Simulation summary

## AgGaOS (P2₁/c, monoclinic), (110) slab, 9.2 Å film
PBEsol results
theoretical band gap: 1.5 eV

## TiSn3S3Se5 (Pm), sheet, 2 layers
HSE06+D3 results
theoretical smallest direct gap: 0.947 eV

## Ti₄GaGeN₂ (P6̄m2, hexagonal), (112̄0) slab, 6.0 Å film
LDA results
work function: 3.6 eV

## AgMnTiS₄ (Imma, orthorhombic), substitutional Zr impurity at the Ti site (ZrTi), 1 in 4
r²SCAN results
density of states within about 0.4 eV of the Fermi level: 0.316 states/eV per atom
net spin moment of the cell: 0.000 μB
largest spin moment on one atom: 3.595 μB

## lutetium(III) hydride (P3̄c1, trigonal), neutral O interstitial (Oᵢ), 24-atom cell, H-rich
PBEsol results
formation energy: -3.0 eV

## L12 ZrRh₃ (Pm3̄m, cubic), substitutional Na impurity at the Zr site (NaZr), 1 in 8
HSE06 results
density of states within about 0.4 eV of the Fermi level: 0.610 states/eV per atom

## YRuRh₂C (Cmmm, orthorhombic)
r²SCAN results
density of states within about 0.4 eV of the Fermi level: 0.527 states/eV per atom

## silver nickel oxide, thin (001)-oriented layer, about 7 Å thick (on the ordered crystal's own axes), with Au for the outermost Ag
HSEsol results
remark: doubtful: this k-mesh is coarse for a metal
work function: 5.6 eV

## Ba₃Hf₃As₂P₄ (P1̄, triclinic)
r²SCAN results
density: 6.694 g/cm³
mean distance to the nearest neighbour: 2.806 Å
lattice constant a: 6.932 Å
lattice constant b: 6.936 Å
lattice constant c: 7.631 Å
mean distance from As to its 3 nearest neighbours: 2.770 Å

## TaCo₄Cu (F4̄3m, cubic)
r²SCAN results
lattice constant a: 6.615 Å

## HfPtAl (P6̄2m, hexagonal), (101̄0) slab, 18.4 Å film
r²SCAN+SOC results
density of states within about 0.2 eV of the Fermi level: 0.437 states/eV per atom

## LaNi₂Ga₅ (Immm, orthorhombic)
PBEsol results
transverse speed of sound in a polycrystal: 2.677 km/s
elastic Debye temperature: 348.5 K

## Sr₂Ag₃AlSn₄ (P4̄m2, tetragonal)
PBEsol results
density of states within about 0.4 eV of the Fermi level: 0.278 states/eV per atom

## TaNb₅W₄Mo₄ (Amm2, orthorhombic)
r²SCAN results
volume: 17 Å³/atom

## BaAuZn2Si (I4mm), (100) surface, 8.8 Å film
PBEsol results
surface energy: 0.9 J/m2

## ordered CoGe₀.₅Si₀.₅ (R3, rhombohedral), substitutional Sb impurity at the Ge site (SbGe) (site 2 of 2), 1 in 8
HSE06 results
theoretical gap between filled and empty levels: 0.000 eV